DFT results

| crystal | symmetry | case | functional | remark | result |
|---|---|---|---|---|---|
| B1 TaC | - | -1% biaxial strain in the (110) plane | AM05 | without LO-TO splitting | highest phonon wavenumber at q = 0 (without LO–TO splitting) 613 cm-1 |
| Ga3Al2P2Sb3 | R3m | - | r2SCAN | - | theoretical bandgap energy 0.52 eV |